First-principles data

tetragonal ZrPtPd2 (space group P4/mmm, tetragonal) by PBEsol -> atomic volume 15.7 Å^3/atom
cubic MgHfPtPd (space group F-43m, cubic) by LDA -> DOS near EF (about ±0.4 eV) 0.549 states/eV per atom
2H-niobium diselenide (space group P63/mmc, hexagonal), P at the Se position (P_Se), 1 in 36 by r2SCAN+D3(BJ) -> lattice constant a 3.472 Å, cell parameter along the c axis 12.89 Å, mean distance between the dopant and its 3 nearest neighbours 2.433 Å, volumetric strain based on volume per atom 0.350 %
W9Tl2Si16 (space group P1), far pair by r²SCAN -> computed gap between the highest occupied and lowest unoccupied levels 0.000 eV
trigonal NbWSiC3 (space group P3m1, trigonal) by LDA -> DOS near EF (about ±0.4 eV) 0.435 states/eV per atom
trigonal CV2 (space group P-3m1, trigonal), Mg at the vanadium position (Mg_V), 1 in 18 by PBEsol -> DOS near EF (about ±0.4 eV) 0.670 states/eV per atom
tetragonal Cd5SSe4 (space group I-4, tetragonal) by r2SCAN+D3(BJ)-ATM (remark: doubtful: it includes the strain energy of another functional's geometry) -> ΔEf -0.76 eV per atom
AlB2P3 (space group P63mc), Si substituting for B (site 2 of 2), 1 in 16 by r²SCAN -> substitution energy 1.24 eV
Au6Ag5Sn (space group C2/m) by r2SCAN+SOC -> DOS near EF (about ±0.4 eV) 0.281 states/eV per atom
orthorhombic YCoAl2 (space group Cmcm, orthorhombic), (001) face, 10.5 Å film by SOGGA (remark: doubtful: it includes the strain energy of another functional's geometry) -> E_surf 1.84 J/m2
triclinic Pb7S2Te5 (space group P-1, triclinic), Ge at the Pb position (Ge_Pb) (next to 3 S and 3 Te), 1 in 14 by HSE06 (remark: doubtful: the cells may differ in a second way, such as a distortion that only some of them made, so their differences needn't come from the stated change) -> substitution energy 0.97 eV
Hf2TiSe6, Sb at the Ti position (Sb_Ti) in a sheet, 1 in 4 by HSE06 -> E_vac − EF 5.99 eV